DFT results

ReWO6 in P21/m, on the lattice of WMoO6 by r²SCAN+rVV10 → density of states within about 0.4 eV of the Fermi level 0.187 states/eV per atom
WS3 in P6/mmm by PBE → density of states within about 0.4 eV of the Fermi level 0.543 states/eV per atom
W4Li3O12 in Im-3m by r2SCAN → density of states within about 0.4 eV of the Fermi level 0.171 states/eV per atom
Sn2Ge3Si7 in P3m1 by r2SCAN → density of states within about 0.4 eV of the Fermi level 0.092 states/eV per atom